compound; symmetry; case; method; remark; result
ordered W0.5Mo0.5Al5; P312; uniaxial strain ε = -0.5% along [1-100]; DFT-PBE; -; mean transverse strain 0.101 %
ZrWTe8; P422; on the lattice of TiWTe8; DFT-PBEsol; -; "mean distance to the nearest neighbour 2.832 Å; mean distance from the Zr site to its 8 nearest neighbours 2.929 Å"
Cd7S5Se2; I-4m2; +2.25% [001]/[110] shear strain; Stillinger-Weber (force field); -; "energy relative to the unstrained cell 1.745 meV/atom; shear stress 0.964 GPa"
Nb5P6; P63/mcm; -; rSCAN; doubtful: it includes the strain energy of another functional's geometry; formation energy -0.78 eV per atom
LaB2O4Cl; P-1; under 8 GPa pressure; DFT-PBEsol; doubtful; electron effective mass 2.40 electron masses
anatase (TiO2); -; biaxial ε∥ = -2%, (001) plane; Buckingham (force field); -; "energy relative to the unstrained cell 12.59 meV/atom; mean in-plane stress, positive in tension -9.020 GPa"
NbSiC2; R3m; -; PET-OMAD-S (machine-learned potential); -; elastic constant C44 45.25 GPa
CuAlO2; P3m1; constrained to the CuGaO2 lattice; PW91; -; "density of states within about 0.2 eV of the Fermi level 0.355 states/eV per atom; mean Fermi velocity 1.314 10⁵ m/s"
In4TeSe2S; P3m1; -; PBE+D3(BJ); -; "elastic constant C33 37.33 GPa; elastic constant C44 9.15 GPa; Poisson's ratio (Hill average) 0.276"
Ge2Ga2Te5; Cm; -; revPBE; doubtful: it includes the strain energy of another functional's geometry; formation energy -0.11 eV per atom
ScCu2InO4; C2/m; +2% biaxial strain in the (010) plane; PBEsol+U; -; calculated band gap 1.10 eV
YScIn2N4; Pmm2; uniaxial strain ε = +0.8% along [100]; DFT-PBE; -; electron effective mass 0.19 electron masses
HfVS4; P-4m2; -; DFT-PBE; -; magnetic moment 0.17 μB per atom
NASICON-type RbSn2P3O12; -; uniaxial strain ε = +1.6% along [0001]; DFT-PBEsol; doubtful; hole mass (harmonic mean over directions) 9.255 m_e
CaVS3; P4mm; spin-restricted; DFT-PBE; -; calculated band gap 0.00 eV
CaZrO3; P4mm; on the lattice of PbZrO3; HSE06@PBE; -; calculated smallest direct gap 5.536 eV